{"formula": "trigonal S6 Sn2 Ti1", "sg": "P-31m, trigonal", "case": "two-dimensional crystal, 2-layer", "xc": "rev-vdW-DF2", "E_vac − E_CBM [eV]": 6.40}
{"formula": "Sc2InN3", "sg": "C2/c", "case": "(010) surface, 9.6 Å film", "xc": "DFT (PBEsol)", "E_vac − E_CBM [eV]": 3.78}
{"formula": "HfSbTe", "sg": "Immm", "case": "(100) surface, 3.8 Å film", "xc": "HSE06 hybrid DFT", "E_vac − E_CBM [eV]": 3.87}
{"formula": "(100) monoclinic Pb1 Se5 Sn4 surface", "sg": "C2/m, monoclinic", "case": "t_film = 18.3 Å", "xc": "r2SCAN meta-GGA", "remark": "doubtful: the cells may differ in a second way, such as a distortion that only some of them made, so their differences needn't come from the stated change", "E_vac − E_CBM [eV]": 4.42}
{"formula": "(11-20) trigonal Ba1 Br6 Ca2 surface", "sg": "P-31m, trigonal", "case": "t_film = 3.7 Å", "xc": "DFT (PBEsol)", "E_vac − E_CBM [eV]": 2.49}
{"formula": "Cs5CuSb2", "sg": "R-3m", "case": "(11-20) surface, 15.9 Å film", "xc": "r2SCAN meta-GGA", "E_vac − E_CBM [eV]": 1.53}
{"formula": "(010) monoclinic Ag1 In1 Se3 Zn1 surface", "sg": "Cm, monoclinic", "case": "t_film = 6.2 Å", "xc": "r2SCAN+D3(BJ)-ATM", "E_vac − E_CBM [eV]": 4.17}
{"formula": "Cd5S4Se", "sg": "I-4", "case": "(100) surface, 13.9 Å film", "xc": "DFT-LDA", "E_vac − E_CBM [eV]": 5.14}
{"formula": "monoclinic Sb1 Sc1 Se2 Te1", "sg": "Cm, monoclinic", "case": "two-dimensional crystal, 2-layer", "xc": "HSE06+D3(BJ)", "remark": "doubtful", "E_vac − E_CBM [eV]": 4.35}
{"formula": "BaMgH4", "sg": "Cmcm", "case": "(110) surface, 11.8 Å film", "xc": "HSE06 hybrid DFT", "E_vac − E_CBM [eV]": 0.79}
{"formula": "Li2TiN2", "sg": "P-3m1", "case": "(11-20) surface, 7.6 Å film", "xc": "HSE12s", "E_vac − E_CBM [eV]": 2.12}
{"formula": "AcLaS4", "sg": "Cm", "case": "(010) surface, 12.9 Å film", "xc": "HSE06 hybrid DFT", "E_vac − E_CBM [eV]": 2.36}
{"formula": "monoclinic Hf4 Se10 Zr1", "sg": "C2/m, monoclinic", "case": "two-dimensional crystal, 2-layer", "xc": "TM", "E_vac − E_CBM [eV]": 5.02}
{"formula": "triclinic Al1 In2 Se3", "sg": "P1, triclinic", "case": "two-dimensional crystal, 1 monolayer", "xc": "vdW-DF-C09", "E_vac − E_CBM [eV]": 3.88}
{"formula": "(001) α-cristobalite BeF2 surface", "sg": "P4_12_12, tetragonal", "case": "t_film = 8.3 Å", "xc": "r2SCAN meta-GGA", "E_vac − E_CBM [eV]": 1.87}
{"formula": "(100) arsenopyrite-type FeAsSe surface", "case": "t_film = 10.7 Å", "xc": "DFT (PBEsol)", "E_vac − E_CBM [eV]": 4.72}
{"formula": "Na4SnSe4", "sg": "P-421c", "case": "(001) surface, 14.5 Å film", "xc": "SCAN", "E_vac − E_CBM [eV]": 3.87}
{"formula": "(101) tetragonal Hg1 S1 surface", "sg": "P4_2/mnm, tetragonal", "case": "t_film = 14.4 Å", "xc": "DFT (PBEsol)", "E_vac − E_CBM [eV]": 3.95}
{"formula": "(11-20) rhombohedral Cd4 Mg1 S2 Te3 surface", "sg": "R3m, rhombohedral", "case": "t_film = 6.6 Å", "xc": "BEEF-vdW", "E_vac − E_CBM [eV]": 4.13}
{"formula": "(010) orthorhombic Ce1 O4 Sr2 surface", "sg": "Pbam, orthorhombic", "case": "t_film = 10.3 Å", "xc": "r2SCAN meta-GGA", "E_vac − E_CBM [eV]": 1.81}
{"formula": "(100) tetragonal Cd1 Hg1 S2 surface", "sg": "P-4m2, tetragonal", "case": "t_film = 18.6 Å", "xc": "r2SCAN meta-GGA", "E_vac − E_CBM [eV]": 4.99}
{"formula": "RhGaSe3", "case": "neutral Rh vacancy in a sheet, 20-atom cell", "xc": "HSE06 hybrid DFT", "remark": "doubtful: the run may have ended in a false, metastable or unconverged electronic or spin state", "E_vac − E_CBM [eV]": 5.60}
{"formula": "C3NH5Br", "case": "sheet", "xc": "r2SCAN meta-GGA", "E_vac − E_CBM [eV]": 2.87}
{"formula": "(010) orthorhombic O4 Si1 Sr2 surface", "sg": "Fddd, orthorhombic", "case": "t_film = 10.2 Å", "xc": "DFT (PBEsol)", "E_vac − E_CBM [eV]": 2.22}
{"formula": "(100) tetragonal Al1 In1 S2 surface", "sg": "I4/mcm, tetragonal", "case": "t_film = 11.7 Å", "xc": "r2SCAN+D4", "E_vac − E_CBM [eV]": 5.08}
{"formula": "(10-10) rhombohedral Cd1 Cl6 Sn1 surface", "sg": "R-3, rhombohedral", "case": "t_film = 9.0 Å", "xc": "BEEF-vdW", "E_vac − E_CBM [eV]": 6.18}
{"formula": "Sr2ZnO2I2", "sg": "I4/mmm", "case": "sheet, 3 layers", "xc": "HSE06+D3", "E_vac − E_CBM [eV]": 3.08}
{"formula": "Hg2SiTe4", "sg": "I-42m", "case": "(101) surface, 16.7 Å film", "xc": "r2SCAN+rVV10+SOC", "E_vac − E_CBM [eV]": 4.16}
{"formula": "(110) monoclinic B1 Ba1 Bi1 O4 surface", "sg": "C2/m, monoclinic", "case": "t_film = 9.5 Å", "xc": "TM", "E_vac − E_CBM [eV]": 2.63}
{"formula": "MgHfO3", "sg": "R-3", "case": "(10-11) surface, 13.1 Å film", "xc": "DFT-LDA", "E_vac − E_CBM [eV]": 2.96}
{"formula": "H1 Se2 Y1", "case": "two-dimensional crystal", "xc": "DFT-LDA", "E_vac − E_CBM [eV]": 4.45}
{"formula": "(010) orthorhombic Se3 Sn2 surface", "sg": "Pnma, orthorhombic", "case": "t_film = 8.0 Å", "xc": "DFT (PBEsol)", "remark": "doubtful: the cells may differ in a second way, such as a distortion that only some of them made, so their differences needn't come from the stated change", "E_vac − E_CBM [eV]": 4.25}